Computed values

* monoclinic AsNb3P2 (C2), P-site Te (TeP) (site 2 of 3), 1 of 12 replaced: r2SCAN unit-cell parameter a 4.806 Å, b-axis length 11.65 Å, unit-cell edge length c 7.587 Å, mean dopant–neighbour distance over the 6 closest atoms 2.689 Å, ΔV_atom/V_atom 1.799 %